Computed values

aqueous-phase Si–F bond scission by water, assisted by HF, in a Si(OSiH3)3–F cluster representing fluorinated SiO2 (with 3 extra explicit water molecules and 1 M etchant, via an associative route) was studied in ωB97M-V/SMD//B3LYP-D4 (remark: this method missed its lab check), where its electronic part (gas phase) of the Gibbs activation barrier at 25 °C equals 11.4 kJ mol⁻¹, its continuum solvation contribution to ΔG‡ at 25 °C equals -8.6 kJ mol⁻¹, its ΔZPVE term in ΔG‡ (25 °C) equals 12.5 kJ mol⁻¹, its thermal enthalpy component of the free energy barrier at 25 °C equals -6.1 kJ mol⁻¹ and its −TΔS‡ at 25 °C equals 72.0 kJ mol⁻¹.
Si-O bond cleavage in Si(OH)2F-OH by HF in aqueous solution (with 3 extra explicit water molecules and 1 M etchant, via an associative route) was studied in ωB97M-V/SMD//B3LYP-D4 (remark: this method missed its lab check), where its electronic part (gas phase) of the Gibbs activation barrier at 25 °C equals 3.7 kJ mol⁻¹, its continuum solvation contribution to ΔG‡ at 25 °C equals -22.5 kJ mol⁻¹, its ΔZPVE term in ΔG‡ (25 °C) equals 7.6 kJ mol⁻¹, its thermal enthalpy component of the free energy barrier at 25 °C equals -2.0 kJ mol⁻¹ and its −TΔS‡ at 25 °C equals 52.8 kJ mol⁻¹.